Computed values

Formula  Symmetry  Theory  Remark  Energy relative to the composition-weighted average of Pb$_{2}$SnSSe$_{2}$ and Pb$_{2}$SnSTe$_{2}$ in their Imm2 forms [meV per atom]
ordered Pb$_{2}$SnSTe$_{1.5}$Se$_{0.5}$  C2  r2SCAN meta-GGA  doubtful: the cell and its end members may not have kept one structure  6.638
ordered Pb$_{2}$SnSTe$_{0.5}$Se$_{1.5}$  C2  PET-OMat-S (machine-learned potential)  doubtful: the cell and its end members may not have kept one structure  5.702